Calculated properties

| Formula | System | Functional | Lower of the two B vibrational frequencies perpendicular to the path (host atoms fixed) [1/cm] | B vibrational frequency (higher of two transverse modes, frozen lattice) [1/cm] |
|---|---|---|---|---|
| B/W(100) penetration TS | B coverage 1.2 atoms/nm², between the most stable subsurface sites at depths of up to 2.15 Å and 2.15–4.3 Å | rev-vdW-DF2 | 772 | 801 |
| transition state for B penetration into the Si-terminated PtSi(011) surface | b < a < c convention, B at 1.3 atoms/nm², between its ground-state site within 2.37 Å and that between 2.37 and 4.73 Å deep | rev-vdW-DF2 | 583 | 815 |